{"compound": "HfFeRu4Ge2", "space_group": "I41/amd", "system": "transition: Curie", "method": "PBE force theorem, Monte Carlo", "Curie temperature by the force theorem [K]": 410}
{"compound": "cesium cobalt iron oxide (CsCoFeO₄)", "space_group": "P6₃", "system": "transition: Curie", "method": "PBE force theorem, Monte Carlo", "Curie temperature by the force theorem [K]": 1903}
{"compound": "MnF3", "space_group": "R-3", "system": "transition: Curie", "method": "PBE force theorem, Monte Carlo", "Curie temperature by the force theorem [K]": 206}
{"compound": "manganese palladium arsenide (MnPdAs)", "space_group": "P4/nmm", "system": "transition: Curie", "method": "PBE force theorem, Monte Carlo", "Curie temperature by the force theorem [K]": 360, "measured": "MnPdAs (Fe2P type, P-62m): Curie temperature = 230.6 K (zero-pressure value from quadratic fit to Tc versus pressure, ac magnetic permeability)"}
{"compound": "Lu₂Co₁₇ intermetallic", "space_group": "R3̄m", "system": "transition: Curie", "method": "PBE force theorem, Monte Carlo", "Curie temperature by the force theorem [K]": 1217, "measured": "Lu2Co17 (P63/mmc): Curie temperature = 940 °C"}
{"compound": "WMnB", "space_group": "Pnma", "system": "transition: Curie", "method": "PBE force theorem, Monte Carlo", "Curie temperature by the force theorem [K]": 455}
{"compound": "FePdCu intermetallic", "space_group": "Imm2", "system": "transition: Curie", "method": "PBE force theorem, Monte Carlo", "Curie temperature by the force theorem [K]": 939}
{"compound": "strontium nickel iron oxide (Sr₂NiFeO₆)", "space_group": "Fm3̄m", "system": "transition: Curie", "method": "PBE force theorem, Monte Carlo", "Curie temperature by the force theorem [K]": 264}
{"compound": "TiFeCo₂ intermetallic", "space_group": "Fm3̄m", "system": "transition: Curie", "method": "PBE force theorem, Monte Carlo", "Curie temperature by the force theorem [K]": 1089}
{"compound": "Mn4Bi3Sb", "space_group": "P-6m2", "system": "transition: Curie", "method": "PBE force theorem, Monte Carlo", "Curie temperature by the force theorem [K]": 599}
{"compound": "copper manganese oxide (Cu₃MnO₅)", "space_group": "C222₁", "system": "transition: Curie", "method": "LDA force theorem, Monte Carlo", "Curie temperature by the force theorem [K]": 159}
{"compound": "Co₃Ni intermetallic", "space_group": "P6₃/mmc", "system": "transition: Curie", "method": "PBE force theorem, Monte Carlo", "Curie temperature by the force theorem [K]": 1384, "measured": "Co3Ni (fcc, Fm-3m): Curie temperature = 1255 K (specific heat)"}
{"compound": "iron cobalt silicide (Fe₃Co₃Si₂)", "space_group": "P4̄m2", "system": "transition: Curie", "method": "PBE force theorem, Monte Carlo", "Curie temperature by the force theorem [K]": 1121}
{"compound": "Fe6NiRh", "space_group": "I4/mmm", "system": "transition: Curie", "method": "PBE force theorem, Monte Carlo", "Curie temperature by the force theorem [K]": 1391}
{"compound": "Heusler Co2ZrSn", "space_group": "Fm-3m", "system": "transition: Curie", "method": "PBE force theorem, Monte Carlo", "Curie temperature by the force theorem [K]": 422, "measured": "Curie temperature = 444 K (L2_1)"}
{"compound": "Ni₃Zn intermetallic", "space_group": "Pm3̄m", "system": "transition: Curie", "method": "PBE force theorem, Monte Carlo", "Curie temperature by the force theorem [K]": 195}
{"compound": "MnNi₂Pt intermetallic", "space_group": "P4/mmm", "system": "transition: Curie", "method": "PBE force theorem, Monte Carlo", "Curie temperature by the force theorem [K]": 741}
{"compound": "lithium manganese palladium germanide (LiMnPdGe)", "space_group": "F4̄3m", "system": "transition: Curie", "method": "PBE force theorem, Monte Carlo", "Curie temperature by the force theorem [K]": 753}
{"compound": "Mn2Co5Sb", "space_group": "I41/amd", "system": "transition: Curie", "method": "PBE force theorem, Monte Carlo", "Curie temperature by the force theorem [K]": 1092}
{"compound": "BaLaFe7", "space_group": "R-3m", "system": "transition: Curie", "method": "PBE force theorem, Monte Carlo", "Curie temperature by the force theorem [K]": 879}
{"compound": "TiFe3Co4", "space_group": "P4/mmm", "system": "transition: Curie", "method": "PBE force theorem, Monte Carlo", "Curie temperature by the force theorem [K]": 1310}
{"compound": "CrTiO3", "space_group": "R3c", "system": "transition: Curie", "method": "PBE force theorem, Monte Carlo", "Curie temperature by the force theorem [K]": 457}
{"compound": "full-Heusler Co₂MnGe", "system": "transition: Curie", "method": "PBE force theorem, Monte Carlo", "Curie temperature by the force theorem [K]": 968, "measured": "Curie temperature = 900 K"}
{"compound": "strontium chromium ruthenium oxide (Sr₂CrRuO₆)", "space_group": "Fm3̄m", "system": "transition: Curie", "method": "PBE force theorem, Monte Carlo", "Curie temperature by the force theorem [K]": 642}
{"compound": "La₂Co₁₇ intermetallic", "space_group": "R3̄m", "system": "transition: Curie", "method": "PBE force theorem, Monte Carlo", "Curie temperature by the force theorem [K]": 1181}
{"compound": "cobalt vanadium oxide (Co₃V₃O₈)", "space_group": "R3̄m", "system": "transition: Curie", "method": "PBE force theorem, Monte Carlo", "Curie temperature by the force theorem [K]": 561}
{"compound": "hafnium manganese phosphide (HfMnP)", "space_group": "Pnma", "system": "transition: Curie", "method": "PBE force theorem, Monte Carlo", "Curie temperature by the force theorem [K]": 642}
{"compound": "ordered MnGe₀.₅Si₀.₅Te₃", "space_group": "R3", "system": "transition: Curie", "method": "PBE force theorem, Monte Carlo", "Curie temperature by the force theorem [K]": 102}
{"compound": "TaMnNi₂ intermetallic", "space_group": "I4̄m2", "system": "transition: Curie", "method": "PBE force theorem, Monte Carlo", "Curie temperature by the force theorem [K]": 612}